[PBEsol] Ir in Fm-3m, adsorbed atomic Cl on the (111) surface, unreconstructed, with the B step (close-packed, with a triangular microfacet), on the vicinal (332) surface with terraces 12.5 Å wide, one Cl per 8.1 Å of step, with Cl at the step, bonded to 1 Ir of the step's edge: height h above the ideal (unrelaxed) step edge = 1.88 Å, Δx from the unrelaxed step edge (+x towards the lower terrace) = 1.04 Å, nearest Cl–Ir separation = 2.24 Å